First-principles data

Within TASK, neutral P_Hg in AgHgPS4 (Pc) (28-atom host supercell) is found to have a total spin magnetic moment of the cell of 0.994 μ_B and a maximum spin magnetic moment on a single atom of 0.276 μ_B.
Au_Sn in SnGaF5 (C2/c) (1 of 4 replaced) was studied in DFT (r2SCAN), where its total spin magnetic moment of the cell equals 1 μ_B and its maximum spin magnetic moment on a single atom equals 0.586 μ_B.
Within DFT (LDA), neutral V_Tl (site 2 of 2) in ScTl2InBr6 (R3) (30-atom host supercell) (remark: doubtful: the moment doesn't fit the electron count, so bands are partly filled on this k-mesh) is found to have a total spin magnetic moment of the cell of 0.805 μ_B and a maximum spin magnetic moment on a single atom of 0.340 μ_B.
Within AM05, Al_Mo in scheelite-type strontium molybdate(VI) (1 of 4 replaced) is found to have a total spin magnetic moment of the cell of 3 μ_B and a maximum spin magnetic moment on a single atom of 0.552 μ_B.
Within DFT (PBEsol), a neutral F vacancy (site 1 of 3) in InCrGaF6 (C2) (27-atom cell) is found to have a total spin magnetic moment of the cell of 11 μ_B and a maximum spin magnetic moment on a single atom of 3.208 μ_B.
Within DFT (PBEsol), Re substituting for Si in Lu2Si2O7 (C2/m) (1 in 6) is found to have a total spin magnetic moment of the cell of 1 μ_B.
Within MVS, Cu_Pb (3-fold site) in minium (trilead tetraoxide) (1 of 12 replaced) is found to have a total spin magnetic moment of the cell of 1 μ_B and a maximum spin magnetic moment on a single atom of 0.591 μ_B.
Within r²SCAN0, Bi_Te (next to 4 Hg) in Hg4Zn2Se3Te3 (Pm) (1 of 6 replaced) (remark: doubtful) is found to have a total spin magnetic moment of the cell of 0.250 μ_B and a maximum spin magnetic moment on a single atom of 0.095 μ_B.
Sc substituting for Cd in chalcopyrite CdGeP2 (I-42d) (1 in 8) was studied in DFT (PBEsol) (remark: doubtful), where its total spin magnetic moment of the cell equals 0.407 μ_B and its maximum spin magnetic moment on a single atom equals 0.107 μ_B.
Within hybrid DFT (HSE06), Mn substituting for Pd (12-fold site) in Pd5AgSe (P4/mmm) (1 in 20) is found to have a total spin magnetic moment of the cell of 5.048 μ_B and a maximum spin magnetic moment on a single atom of 4.580 μ_B.
Within TPSS, Ge_P in NaScP2S6 (Fdd2) (Ge doping level: 25%) (remark: doubtful) is found to have a total spin magnetic moment of the cell of 0.333 μ_B and a maximum spin magnetic moment on a single atom of 0.045 μ_B.
Within DFT (r2SCAN), Te_I in NaICl2 (R-3m) (1 of 7 replaced) is found to have a total spin magnetic moment of the cell of 0.998 μ_B and a maximum spin magnetic moment on a single atom of 0.452 μ_B.
C_N (6-fold site) in magnesium boronitride (Mg3BN3) (P4/mmm) (1 of 24 replaced) was studied in DFT (r2SCAN), where its total spin magnetic moment of the cell equals 1 μ_B and its maximum spin magnetic moment on a single atom equals 0.418 μ_B.
Hf_Nb (site 2 of 4) in VNb4O12 (P1) (1 of 8 replaced) was studied in r²SCAN+D3(BJ)-ATM, where its total spin magnetic moment of the cell equals 1 μ_B and its maximum spin magnetic moment on a single atom equals 0.790 μ_B.
Within N12, N_O (next to 3 Ga and 1 Ni) in inverse spinel nickel gallium oxide (Imma) (1 of 16 replaced) (remark: not the ground state) is found to have a total spin magnetic moment of the cell of 7 μ_B and a maximum spin magnetic moment on a single atom of 1.500 μ_B.
B_Si in ilmenite-type zinc metasilicate (1 of 8 replaced) was studied in DFT (r2SCAN), where its total spin magnetic moment of the cell equals 1 μ_B and its maximum spin magnetic moment on a single atom equals 0.202 μ_B.